{"compound": "Sn₃PdPt₂La₂Ca", "space_group": "Amm2", "system": "(010) surface, 13.1 Å film", "method": "r²SCAN", "E_surf [J m-2]": 1.11}
{"compound": "AgPd₂Ti₂", "space_group": "P4/mbm", "method": "PBEsol", "remark": "without LO-TO splitting", "highest Γ-point phonon frequency [cm⁻¹]": 285}